Calculated properties

1. orthorhombic BiO6TiV (P2_12_12): r2SCAN crystallographic density Dx 6.14 g/cm³, formation energy with respect to competing phases 55 meV per atom, E_coh 5.65 eV/atom
2. cubic Hf2NiS4 (Fd-3m): r2SCAN's bands fitted to HSE06's (with spin-orbit coupling) band gap (+) or band overlap (−) of the band structure used, in HSE06 with SOC 0.03 eV
3. Ti2AlO (P63/mmc), spin-orbit: if heavy: linear response in r2SCAN electron-phonon coupling constant λ 0.45
4. (100)-oriented orthorhombic O3Sn2Zn surface (Cmc2_1): r2SCAN valence band maximum below the vacuum level 5.30 eV
5. monoclinic Cu(CO)(HF)(BF4) (P2_1/m), (11-1)-oriented surface: r2SCAN+U+rVV10 E_surf 0.14 J/m^2
6. Lu2NiB3C3Bi (R3): r2SCAN net spin moment 0.00 μB per atom
7. rhombohedral Cr3GaMn2Se8 (R-3m): HSE06 calculated band gap 1.06 eV
8. (001)-oriented orthorhombic zinc monoantimonide surface: r2SCAN E_surf 0.37 J/m^2